r²SCAN run on SrCa2Ni2 (space group C2/c) finished: Drude plasma energy ħΩ_p = 2.32 eV, rms band velocity at the Fermi level = 2.92 ×10⁵ m/s, ρλ = 30.1 ×10⁻¹⁶ Ω m², smallest intraband plasma frequency = 2.15 eV, maximum plasma frequency = 2.50 eV, resistivity–mean free path product along the best axis = 25.8 ×10⁻¹⁶ Ω m²
r²SCAN run on Pd₂In (space group No. 12) finished: Drude plasma energy ħΩ_p = 5.89 eV, rms band velocity at the Fermi level = 9.21 ×10⁵ m/s, ρλ = 13.5 ×10⁻¹⁶ Ω m², smallest intraband plasma frequency = 4.27 eV, maximum plasma frequency = 7.25 eV, resistivity–mean free path product along the best axis = 9.16 ×10⁻¹⁶ Ω m²
r²SCAN run on Zr₃Ir₂PdIn₂Al (space group No. 38) finished: Drude plasma energy ħΩ_p = 2.77 eV, rms band velocity at the Fermi level = 4.09 ×10⁵ m/s, ρλ = 30.6 ×10⁻¹⁶ Ω m², smallest intraband plasma frequency = 1.12 eV, maximum plasma frequency = 4.46 eV, resistivity–mean free path product along the best axis = 13.0 ×10⁻¹⁶ Ω m²
r²SCAN run on La2AgAu2 (space group P4/mbm) finished: Drude plasma energy ħΩ_p = 3.90 eV, rms band velocity at the Fermi level = 4.29 ×10⁵ m/s, ρλ = 14.8 ×10⁻¹⁶ Ω m², smallest intraband plasma frequency = 3.71 eV, maximum plasma frequency = 3.99 eV, resistivity–mean free path product along the best axis = 14.4 ×10⁻¹⁶ Ω m²